formula & symmetry & case & theory & computed band gap [eV] \\
\hline
GaIn$_{4}$P$_{3}$As$_{2}$ & Imm2 & - & HSE06 & 0.99 \\
monoclinic ordered Hg0.25Zn0.75Se0.125S0.125Te0.75 & Cm & - & PBEsol & 0.18 \\
In$_{4}$Sr$_{3}$BaP$_{4}$ & I4mm & - & SCAN+rVV10 & 0.00 \\
Ti$_{2}$ZrC$_{3}$ & I4/mmm & - & LDA & 0.00 \\
HfS2Cl2 & C2/m & sheet, 1 layer & rev-vdW-DF2 & 1.91 \\
CoPdNi2 & I-4m2 & (100) surface, 8.9 Å film & HISS & 0.00 \\
(100)-oriented HgCdSSe surface & Pmn2$_{1}$ & 10.6 Å thick & TPSS & 1.17 \\
Sn$_{3}$S$_{4}$Se$_{2}$ & R3 & 2D sheet, 2 layers thick & GW (G0W0@r2SCAN) & 2.45 \\
Al$_{2}$CuPd$_{2}$Y$_{3}$Mg & Amm2 & - & LDA & 0.00 \\
(010)-oriented Ga$_{3}$ZnY$_{4}$ surface & Imm2 & 10.7 Å thick & HSE06 & 0.00 \\
Cu$_{2}$Pt$_{3}$Mo & P4/mmm & - & HISS & 0.00 \\
(110)-oriented Heusler InPt$_{2}$Sc surface & - & 9.2 Å thick & vdW-DF3-opt1 & 0.00 \\
ZnTi$_{2}$Zr$_{3}$ & - & slab cut parallel to the (110) plane, t ≈ 9 Å, outermost Ti atoms replaced with Mn & HSE12s & 0.00 \\
NbTa$_{3}$Ag$_{4}$O$_{12}$ & Im$\bar{3}$m & - & GW (G0W0@r2SCAN) & 2.84 \\
HfZrO4 & I41/a & - & HSE06 & 5.98 \\
Nb2VSi2 & P4/mbm & (100) surface, 13.0 Å film & HISS & 0.00 \\